{"compound": "a-Si3N4 with an areal density of 4.3 per nm² for NH2 and 4.3 per nm² for NH", "system": "reaction N-H* + Hf(NEtMe)4 → N-Hf(NEtMe)3* + HNEtMe (Hf(NEtMe)4 = tetrakis(ethylmethylamido)hafnium) at a full inhibitor layer of acetylacetone (enol) (bound by Hacac + NH2* → C5H7O2* + NH3; 3.4 per nm²), less one molecule per cell,, 1.16 nm² of surface per supercell", "method": "ωB97M-V//r²SCAN+rVV10", "remark": "not checked against measurements; its edge-sharing tetrahedra may be unusually reactive; one patch of a glass that a learned potential made; the slab has a lower form", "reaction energy with the products still adsorbed, referenced to the separated reactants [eV]": 1.16, "overall reaction energy, separated reactants to separated products [eV]": 1.02}
{"compound": "gas-phase reaction IrCp(CO)(NCMe) → IrCp(CO) + MeCN", "system": "NCMe: acetonitrile", "method": "ωB97M(2)//PBE0-D3(BJ)", "remark": "not checked against measurements; a ground state's spin is unsure", "bond dissociation enthalpy at 298 K [kJ/mol]": 172.1}